{"compound": "one N2 molecule on free-standing monolayer h-BN with a triangular nine-atom hole (six B and three N) whose 9 rim atoms each carry one H", "system": "at the transition state for passing through", "method": "r2SCAN+rVV10", "remark": "a lower path may be missing; within the noise", "harmonic wavenumber of the guest with the sheet held still (3rd highest mode) [cm-1]": 85, "harmonic wavenumber of the guest with the sheet held still (4th highest mode) [cm-1]": 63, "harmonic wavenumber of the guest with the sheet held still (5th highest mode, negative if imaginary) [cm-1]": -15, "imaginary wavenumber along the path with the sheet held still [cm-1]": 37}
{"compound": "one CH4 molecule on free-standing graphene with a six-atom hole (one ring) whose 6 rim atoms each carry one H", "system": "at the transition state for passing through", "method": "r2SCAN+rVV10", "harmonic wavenumber of the guest with the sheet held still (highest mode) [cm-1]": 3267, "harmonic wavenumber of the guest with the sheet held still (2nd highest mode) [cm-1]": 3233, "harmonic wavenumber of the guest with the sheet held still (3rd highest mode) [cm-1]": 3173, "harmonic wavenumber of the guest with the sheet held still (4th highest mode) [cm-1]": 3067, "harmonic wavenumber of the guest with the sheet held still (5th highest mode) [cm-1]": 1620, "harmonic wavenumber of the guest with the sheet held still (6th highest mode) [cm-1]": 1554}